Simulation summary

1. NbAgRb2Se4 (space group Fddd): G₀W₀@HSE06 least direct gap by G0W0 from HSE06 3.41 eV, excess of the least direct gap over the band gap by G0W0 from HSE06 0.08 eV
2. zinc-blende InP (space group F-43m): G₀W₀@HSE06 least direct gap by G0W0 from HSE06 1.52 eV, excess of the least direct gap over the band gap by G0W0 from HSE06 0.00 eV; vs expt.: band gap = 1.35 eV (sphalerite, at Γ)
3. YSb3Te6 (space group R3m): G₀W₀@HSE06 least direct gap by G0W0 from HSE06 0.94 eV, excess of the least direct gap over the band gap by G0W0 from HSE06 0.00 eV
4. W2Rb2O7 (space group C2/c), start: HSE06: G₀W₀@HSE06 least direct gap by G0W0 from HSE06 7.97 eV, excess of the least direct gap over the band gap by G0W0 from HSE06 0.07 eV